LiF(100), ligand transfer F* + HfCl4 → Cl* + HfFCl3, which hands Cl to a top Li atom (originally bonded to 5 F), 1.18 nm² cell | ωB97M-V//r²SCAN+rVV10 (remark: r2SCAN+rVV10 missed its lab check on barriers; no saddle was found) | activation barrier (from the adsorbed state): 1.07 eV
Zn_i in amorphous Y2O3, charge 0 e, most stable site in each amorphous cell, cell-averaged | DFT (r2SCAN) (remark: not checked against measurements; a learned potential made the glass; the glass settled further in some cells) | solution energy (against bulk Zn): 0.68 eV | solution energy (against a free Zn atom): -0.79 eV
amorphous In-Ga-Zn oxide (In:Ga:Zn = 2:1:3), Zn atom (bonded to 3 O; to 4 O without the defect; 2.73 Å from the defect) at interstitial H (charge -1; as a hydroxyl; nearest metals Zn at 2.5 Å, In at 2.7 Å, Zn at 2.7 Å, Zn at 2.8 Å and In at 3.1 Å) | DFT (r2SCAN) (remark: such values missed their lab check; a learned potential made the glass; metals trap two of the electrons, and in HSE06 such forms are almost never as stable as charge +1; includes a lasting rearrangement of the glass) | quadrupole coupling C_Q of ⁶⁷Zn: 50.2 MHz | field-gradient asymmetry η: 0.32
threefold As with two Ga and one As neighbour, carrying a dangling bond, near the interface of Al2O3 on As-terminated GaAs(001), 1.2 Å into the GaAs from interface 1, the upper As-terminated (001) face of GaAs against Al2O3, total charge 0, reaction: As-H → bare As + H in a nearby bond | r²SCAN + harmonic transition-state theory (remark: one path at one site in one model; only H's modes are counted; no tunnelling; not checked against measurements) | kinetic isotope effect on the forward rate, hydrogen over deuterium (at 125 °C): 1.9 | kinetic isotope effect on the forward rate, hydrogen over deuterium (at 400 °C): 1.6
Rh(CH2CHCH2)(CO)2* ⟶ Rh(CH2CCH2)(CO)2* + H* on a 7.6 nm⁻² I-precovered, Si-terminated RhSi(011) surface (MnP type, b < a < c), cell cross-section 1.58 nm^2 | optB88-vdW//rev-vdW-DF2 (remark: the same calculation in rev-vdW-DF2 missed its lab check on clean surfaces' barriers) | energy of the transition state relative to the gas-phase reactant: 2.33 eV
amorphous In-Ga-Zn oxide (In:Ga:Zn = 1:1:2), O atom (bonded to 2 In and 1 Ga; 3.78 Å from the defect) at an O vacancy holding two H (charge 0; as two H on metals; the missing O was bonded to 2 In and 2 Zn; nearest metals Zn at 1.8 Å, In at 2.2 Å, In at 2.4 Å, Zn at 2.6 Å and Ga at 3.3 Å) | HSE06 on r²SCAN geometries (remark: such values missed their lab check; a learned potential made the glass; the sign means little, as η is near 1) | quadrupole coupling C_Q of ¹⁷O: 4.33 MHz
Cu-site Mg at the symmetric tilt grain boundary with (112) boundary plane and [1-10] tilt axis in θ-CuAl2, one segregated atom for every 0.83 nm² of boundary | DFT (r2SCAN) (remark: not checked against measurements; the fracture surfaces are metastable) | Rice-Wang change in the work of separation per solute atom (negative if embrittling) (solute at its most stable site on either fracture surface): -0.57 eV | change in the work of separation per area (solute at its most stable site on either fracture surface): -0.11 J/m² | free-surface segregation energy from a substitutional site in bulk CuAl2 (negative if bound) (solute at its most stable site on either fracture surface): -1.58 eV
wurtzite AlN, O_N–Li_Al pair, charge +1, spin 1, about Cs symmetry, nucleus: N with 3 Al at 1.86 Å and 1 Li at 1.98 Å, 3.28 Å from the atom with the most spin | DD-PBE0 on HSE06 geometries | isotropic ¹⁴N hyperfine coupling a: 5.05 MHz | axial ¹⁴N hyperfine coupling b (A∥ = a + 2b): 2.95 MHz | quadrupole coupling eQVzz/h of ¹⁴N: 0.66 MHz | net spin on the atom (in its Voronoi cell): 0.137 electrons
clean TiN(100) surface, ordered monolayer of the phosphonic acid C12H24F3O3P (R-PO(OH)2 → RPO3H* + ½ H2, R = 12,12,12-trifluorododecyl) | rev-vdW-DF2 (remark: not checked against measurements; a small difference, which magnifies errors) | reaction energy per added molecule (on going from 3.20 to 3.74 per nm², negative if favourable): -3.9 eV | reaction energy per added molecule (on going from 3.74 to 4.48 per nm², negative if favourable): -4.3 eV
reaction Al(CH3)2F* → Al(CH3)F* + CH3* on Al-terminated D0₂₃-ZrAl3(110) | RPBE//rev-vdW-DF2 | activation barrier from the adsorbed reactant: 0.00 eV | energy of the transition state relative to the gas-phase reactant: -0.78 eV
TiSi2 (Cmcm), interstitial Re | DFT (r2SCAN) | Bader charge of Re: -2.74 e | magnetic moment of Re: 0 μB | relaxation volume: 30.5 Å³ | shortest Re-Si distance: 2.25 Å | shortest Re-Ti distance: 2.72 Å
Al3YN4 (Cm, monoclinic), Pd_Y, atomically ordered alloy, growth limit most favourable to defect formation, palladium and yttrium chemical potentials of -0.22 and -2.89 eV, respectively, measured from the elements | r²SCAN with HSE06 band edges (remark: the host itself is unstable; the chemical potentials are unsure; an unsure finite-size correction; not checked against measurements) | formation energy with Fermi level at valence band top (charge +3): 0.61 eV | formation energy with Fermi level at valence band top (charge -3): 11.54 eV
clean Mo(110) surface, band of the bend of CH bonded to two C and Mo (mixed with the C-C stretch of CH bonded to two C and Mo; the higher in wavenumber of 2 such; one mode per cell) at the reacting site before the step C5H5* + H* → CpH (earlier: CpH dissociates at a bond to H), supercell cross-section 1.1 nm² | DFT (PBEsol) (remark: such values missed their lab check in r2SCAN+rVV10) | harmonic wavenumber: 1307 cm-1
a-InZnO (In:Zn = 2:1), In atom (bonded to 5 O; to 4 O without the defect; 3.18 Å from the defect) at an O vacancy (charge +2; the missing O was bonded to 3 In; nearest metals In at 2.4 Å, In at 2.5 Å, Zn at 2.8 Å, In at 3.2 Å and In at 3.4 Å) | DFT (r2SCAN) (remark: such values missed their lab check, which had only other elements; a learned potential made the glass) | quadrupole coupling C_Q of ¹¹⁵In: 291 MHz | field-gradient asymmetry η: 0.77
otherwise H-passivated (110) surface of Si, band of the Ge-H stretch of GeH bonded to Ge and two Si (one mode per cell) at the reacting site after the step AsH3(g) → AsH2* + H* (at two bonded surface atoms (bare Ge and bare Ge)), supercell cross-section 1.3 nm² | r²SCAN+rVV10 (remark: the product may have lower forms) | mean length of the stretching bonds: 1.541 Å | Cartesian force constant between the bond's two atoms (along the bond): 14.8 eV/Å²
hydroxylated α-Al2O3(0001), with 15.3 bridging OH per nm², band of the Al-O stretch of OH bonded to two Al and Ru (one mode per cell) at the reacting site after the step O-H* + RuCp2 → O-Ru(C5H5)* + CpH, 1.4 nm² cell | rev-vdW-DF2 (remark: not checked against measurements; the product may have lower forms; less sure, as it couples to atoms that were held) | infrared intensity (per cell, field normal to the surface): 64 km/mol
4H-SiC (P63mc), C on Si's site next to Mg on Si's site, 4H polytype, charge 0, spin 1, on the hexagonal site of Si and the quasi-cubic site of Si, about C1 symmetry, nucleus: Si with 4 C at 1.86 to 1.89 Å, 1.86 Å from the atom with the most spin | PBEsol on HSE06 geometries (remark: the ground state is unsure) | net spin on the atom (in its Voronoi cell): 0.012 electrons
ordered AlSb0.5As0.5 (P-4m2, tetragonal), Sn_As, chemically ordered alloy | DD-RSH-CAM (remark: spin-orbit coupling matters here, and is left out; this method missed its lab check) | transition level above valence band (0/-1): 0.39 eV | transition level below conduction band (0/-1): 1.03 eV
the reaction CH3OH* → CH3O* + H* on Rh(211) precovered with 1.7 hfac per nm², 1.78 nm² cell, hfac: hexafluoroacetylacetonate | RPBE//rev-vdW-DF2 (remark: the layer has a lower arrangement that the search missed; the search may have missed a lower arrangement of the layer; any barrier to entering the layer is left out) | energy of the transition state relative to the gas-phase reactant: 0.55 eV
gas-phase oxygen transfer Rh(hfac)(CO)2 + N2O → RhO(hfac)(CO)2 + N2, hfac: hexafluoroacetylacetonate | ωB97M-V on a saddle from the learned potential OrbMol-v2 (remark: not checked against measurements; DFT didn't confirm this saddle; a far lower saddle may exist) | transition-state electronic energy relative to the separated reactants (singlet path): 199.2 kJ/mol
rutile TiO2, Ag_Ti, charge -2, spin 1/2, about C2h symmetry, nucleus: Ag with 6 O at 2.10 to 2.30 Å, part of the defect and with the most spin | PBEsol on HSE06 geometries (remark: transition-metal guests' couplings missed their lab check; the orbital term is left out, and may be large) | isotropic ¹⁰⁷Ag hyperfine coupling a: 36.1 MHz | axial ¹⁰⁷Ag hyperfine coupling b (A∥ = a + 2b): -27.4 MHz
a 6-atom Sn cluster on Ag(111), lowest form found, unreacted with the surface | r²SCAN+rVV10 (remark: this method missed its lab check) | binding energy per atom against isolated adatoms (positive if bound): 0.66 eV | energy to detach one atom as an isolated adatom: 0.72 eV | binding energy per atom against free atoms (positive if bound): 3.63 eV | energy to split into adsorbed clusters of 4 and 2 atoms: 0.74 eV | energy to split into adsorbed clusters of 3 and 3 atoms: 0.56 eV
Al(CH3)3* → Al(CH3)2* + CH3* step on a mixed Al/Ni-terminated NiAl(110) slab carrying 7.5 co-adsorbed CH3 per nm² beforehand, cell cross-section 0.94 nm^2 | rev-vdW-DF2 (remark: this method puts whole depositions too far uphill; the layer rearranges into a higher form than its reference, and a lower one may exist; an adsorbed state may be short-lived; the layer rearranges into a lower form than its reference; the layer has a lower arrangement that the search missed) | reaction energy (each species adsorbed separately): 0.26 eV
CH3 surface species on the mixed Co–Si termination of CoSi(100) with cyclopentadienyl (Cp) preadsorbed at an areal density of 1.9 nm⁻², cell cross-section 1.56 nm^2 | RPBE//rev-vdW-DF2 (remark: the same calculation in rev-vdW-DF2 missed its lab check on clean surfaces; the clean surface's cell may differ in width) | change in adsorption energy from the clean surface (positive if weaker): 0.14 eV
GaSb (F-43m, cubic), P substituting for Sb at the Ga core of a 90° Shockley partial, Burgers vector 1/6⟨112⟩, line along ⟨110⟩, glide plane (111), core structure: glide set, with the double-period reconstruction, one defect per 17.3 Å of line | HSE06 on r²SCAN geometries (remark: the same calculation in r2SCAN missed its lab check in Si; an electronic state is unsure) | binding energy to the dislocation (positive if they attract, Fermi level 0.1 eV above the valence band): 0.27 eV | binding energy to the dislocation (positive if they attract, Fermi level 0.68 eV above the valence band): 0.27 eV
zinc-blende ZnS (F-43m), Al on Zn's site next to interstitial H, charge 0, C3v symmetry, local vibrational mode: the highest of 5, mainly a stretch of Al-H | RPBE at r²SCAN's lattice | harmonic wavenumber (64-site cell, one k-point): 1626 cm-1
Mn diffusion along the Σ7(321)[-111] STGB in fcc Cu | DFT (r2SCAN) (remark: this method missed its lab check) | activation energy including any defect formation (along [-111]): 1.38 eV | activation energy including any defect formation (along [1-45]): 1.38 eV | activation energy in the easiest direction minus the bulk's: -0.50 eV | activation energy in the easiest direction minus the bulk's, plus the segregation energy: -0.87 eV
wurtzite GaN, Cd_Ga–Al_Ga pair, charge 0, spin 1/2, about Cs symmetry, nucleus: Ga with 4 N at 1.93 to 1.95 Å, 1.94 Å from the atom with the most spin, mean of 2 alike | hybrid DFT (HSE06) | quadrupole coupling eQVzz/h of ⁶⁹Ga: 11.8 MHz | field-gradient asymmetry η: 0.28 | net spin on the atom (in its Voronoi cell): -0.006 electrons | net s spin on the atom (in its PAW sphere): -0.005 electrons | net p spin on the atom (in its PAW sphere): -0.009 electrons | net d spin on the atom (in its PAW sphere): 0.008 electrons
post-reaction complex of the gas-phase protolysis V(N(CH3)2)4 + HCOOH → V(N(CH3)2)3(HCOO) + HN(CH3)2, doublet state | ωB97M-V//ωB97X-D3(BJ) (remark: not checked against measurements) | enthalpy at 298 K relative to the separated reactants: -103.1 kJ/mol
ZnInGaO4 (R3m), Sn on Ga's site, ordered model, charge +1 | r²SCAN + T-matrix (remark: not checked against measurements; the defect's scattering is probably a little low; a charged defect's resonance can depend on the cell's size; the real, disordered material conducts heat much less well) | lowest resonant phonon-scattering frequency (sharp or broad, from the scattering phase shifts): 4.1 THz
Ta (Im-3m, cubic), Ni_Ta at the 1/2⟨111⟩ screw dislocation, b = 1/2⟨111⟩, ξ ∥ ⟨111⟩, defect repeated periodically every 8.5 Å along the line | RPBE on PBEsol geometries (remark: the same calculation in r2SCAN missed its lab check) | binding energy to the dislocation (positive if they attract): 0.15 eV
(101) surface of α-cristobalite SiO2 with 4.9 Q³ silanols per nm², reaction O-SiH3* + AcOH → O-SiH2(OAc)* + H2 (co-reactant's ligand exchange; following O-H* + SiH3(NiPr2) → O-SiH3* + HNiPr2; the grafted Si is bonded to one O of the surface), slab area 1.63 nm² per cell | transition-state theory on HSE06-D3(BJ)//r²SCAN+rVV10 with a ωB97M-V cluster correction (remark: r2SCAN+rVV10 missed its lab check on barriers) | log10 of the rate of crossing the barrier in s⁻¹ (from the gas at 1 Torr, per free site, 100 °C): -6.4 | log10 of the rate of crossing the barrier in s⁻¹ (from the gas at 1 Torr, per free site, 200 °C): -5.2 | log10 of the rate of crossing the barrier in s⁻¹ (from the gas at 1 Torr, per free site, 300 °C): -4.4 | log10 of the rate of crossing the barrier in s⁻¹ (from the gas at 1 Torr, per free site, 400 °C): -3.8 | log10 of the rate constant of crossing the barrier in s⁻¹ (from the adsorbed state, 100 °C): -5.1 | log10 of the rate constant of crossing the barrier in s⁻¹ (from the adsorbed state, 200 °C): -1.7